DFT results

A neutral lanthanum vacancy defect ($\mathrm{v_{La}}$) in LaAl$_{2}$Si$_{2}$ (lanthanum aluminum silicide) (P$\bar{3}$m1) (supercell of 45 atoms) was studied in r2SCAN, where its density of states N(E) averaged over approximately E$_{F}$ ± 0.4 eV equals 0.281 states/eV per atom. intermetallic Ta$_{2}$Co (I4/mcm) was studied in r2SCAN+SOC, where its density of states N(E) averaged over approximately E$_{F}$ ± 0.4 eV equals 0.863 states/eV per atom. Within PBEsol, the (001) surface of TiTaB3 (Cmcm) (7.7 Å film) is found to have a density of states N(E) averaged over approximately E$_{F}$ ± 0.2 eV of 0.382 states/eV per atom. Within PBEsol, BeZn$_{2}$Hg$_{2}$Te$_{5}$ (beryllium zinc mercury telluride) (Pm) is found to have an atomic volume of 29.3 Å^3/atom. The (110) surface of Ti3Nb2C2N3 (I4/mmm) (8.6 Å film) was studied in r2SCAN, where its work function equals 3.06 eV. YAgTeSe (P2/m) was studied in r2SCAN, where its electron band mass equals 0.36 m_0. Within HSE06, a film, in (110) orientation, of ordered NbW$_{0.5}$Mo$_{0.5}$ (thickness ≈ 9 Å) is found to have a calculated band gap E$_{g}$ of 0.00 eV. Within r2SCAN+D3(BJ)-ATM, a neutral gallium vacancy defect ($\mathrm{v_{Ga}}$) (site 3 of 4) in Ga$_{4}$B$_{3}$As$_{7}$ (Cm) (42-atom simulation cell, with respect to the elemental phases) (remark: doubtful: it includes the strain energy of another functional's geometry) is found to have an E$_{form}$ of 2.56 eV. GeSiC (I4$_{1}$md) was studied in r2SCAN, where its density of states N(E) averaged over approximately E$_{F}$ ± 0.2 eV equals 0.094 states/eV per atom. Within HSE12, the (110) surface plane of Sc$_{3}$Te$_{4}$ (scandium telluride) (C2/m) (d$_{slab}$ = 3.9 Å) is found to have a work function of 3.83 eV. Within PBEsol, a neutral oxygen vacancy defect ($\mathrm{v_{O}}$) (site 1 of 6) in BaLaMnNbO$_{6}$ (P1) (supercell of 30 atoms) (remark: not the ground state; doubtful) is found to have a calculated largest energy gap near the Fermi level of 0.365 eV. Within N12, a neutral indium vacancy defect ($\mathrm{v_{In}}$) (site 1 of 6) in In$_{6}$P$_{4}$AsSb (P3m1) (36-atom simulation cell, with respect to the elemental phases) (remark: doubtful) is found to have an E$_{form}$ of 4.03 eV. FrKCl$_{2}$ (francium potassium chloride) (R$\bar{3}$m) was studied in HISS, where its calculated largest energy gap near the Fermi level equals 6.393 eV and its calculated energy of the lowest unoccupied state relative to the highest occupied state equals 6.393 eV. A neutral oxygen vacancy defect ($\mathrm{v_{O}}$) (site 1 of 4) in ScInGe$_{2}$O$_{7}$ (C2) (supercell of 33 atoms) was studied in r2SCAN, where its mean radial shift ⟨Δr⟩ of the defect's first neighbours (negative if inward) equals -0.100 Å and its maximum host-atom displacement Δr$_{max}$ equals 0.673 Å. Within r2SCAN-L, neutral N at an interstitial site in tetragonal MgAuCu2 (P4/mmm, no. 123) (simulation box of 32 atoms) is found to have a density of states N(E) averaged over approximately E$_{F}$ ± 0.4 eV of 0.317 states/eV per atom. Within r2SCAN, the (10$\bar{1}$1) intermetallic Cu$_{6}$Zn surface (R$\bar{3}$) (d$_{slab}$ = 4.2 Å) is found to have a work function of 4.22 eV. Within PET-OMat-S (machine-learned potential), the (001) intermetallic MgAgBi surface (P4/nmm) (d$_{slab}$ = 6.9 Å) is found to have a surface energy σ of 0.19 J m⁻². Within HISS, the (010) surface of CdGaNO (Pca21) (13.8 Å film) is found to have a VBM depth below vacuum of 5.71 eV. Sc$_{3}$As$_{2}$ (scandium arsenide) (Pnma) was studied in SG4, where its density of states N(E) averaged over approximately E$_{F}$ ± 0.4 eV equals 0.826 states/eV per atom. Within r2SCAN, a molybdenum dopant on a magnesium site ($\mathrm{Mo_{Mg}}$) in zincblende magnesium selenide (1 out of 27) is found to have a total magnetization of the cell of 4 Bohr magnetons and a largest on-site spin moment of 2.913 Bohr magnetons. Within LDA, the (10-10) surface of alpha-NiS (P63/mmc) (5.9 Å film) is found to have a surface energy σ of 0.81 J m⁻². Si4C3Ge (Pmc21) was studied in HSE12, where its calculated direct band gap equals 1.566 eV. A nickel dopant on a silver site ($\mathrm{Ni_{Ag}}$) in alpha′-Ag$_{3}$In (doped with 8.33% nickel) was studied in PBEsol+DMFT, where its largest lasting magnetic moment of any d shell in the paramagnetic regime equals 0.138 Bohr magnetons and its largest instantaneous d-electron local moment equals 0.969 Bohr magnetons. A lead dopant on a bismuth site ($\mathrm{Pb_{Bi}}$) (site 2 of 2) in La$_{4}$Bi$_{3}$Te (lanthanum bismuth telluride) (I4/mmm) (doped with 16.7% lead) was studied in HSE03, where its density of states N(E) averaged over approximately E$_{F}$ ± 0.4 eV equals 0.223 states/eV per atom. Fe substituting for Se in SrSeO3 (Pnma) (1 in 8) was studied in PBEsol, where its total magnetization of the cell equals 4 Bohr magnetons and its largest on-site spin moment equals 2.679 Bohr magnetons. Se substituting for Sc in wolframite-type ScTaO4 (P2/c) (1 in 4) was studied in r2SCAN+D3(BJ) (remark: doubtful: the result may have an error that comes from the set-up or the analysis), where its largest on-site spin moment equals 0.263 Bohr magnetons. Within optB88-vdW, a sodium dopant on a calcium site ($\mathrm{Na_{Ca}}$) in Ca$_{2}$Rh$_{3}$CuSb$_{4}$ (calcium rhodium copper antimonide) (C222) (1 out of 6) is found to have a density of states N(E) averaged over approximately E$_{F}$ ± 0.4 eV of 0.563 states/eV per atom. Within r2SCAN+rVV10, Co substituting for Bi in Bi2O2Se (I4/mmm) (1 in 10) is found to have a total magnetization of the cell of 2 Bohr magnetons and a largest on-site spin moment of 1.683 Bohr magnetons. The neutral tin self-interstitial ($\mathrm{Sn_{i}}$) in L12 lanthanum tristannide (supercell of 32 atoms) was studied in PBEsol, where its maximum host-atom displacement Δr$_{max}$ equals 0.598 Å. the (100) intermetallic Ta$_{3}$Pd surface (Cmmm) (d$_{slab}$ = 3.4 Å) was studied in r2SCAN, where its density of states N(E) averaged over approximately E$_{F}$ ± 0.2 eV equals 1.073 states/eV per atom. Within SevenNet-0 (machine-learned potential), La$_{2}$NiS (lanthanum nickel sulfide) (Cmcm) is found to have a wavenumber of the lowest-lying optical phonon at the Brillouin zone centre (negative if imaginary) of 12.76 cm^-1. Within PBEsol, a film, in (110) orientation, of intermetallic MgYAuAg (≈7 Å thick, Ag → Cu substitution at the outermost Ag sites) is found to have a density of states N(E) averaged over approximately E$_{F}$ ± 0.2 eV of 0.600 states/eV per atom.